DFT results

[r2SCAN+rVV10] BiLiS2 (space group I41/amd): lowest zone-center optical phonon frequency = 38 cm⁻¹, ω_max(Γ) with LO–TO splitting = 313 cm⁻¹
[r2SCAN+rVV10] SnPb2F6 (space group Pmc21): lowest zone-center optical phonon frequency = -61 cm⁻¹, ω_max(Γ) with LO–TO splitting = 458 cm⁻¹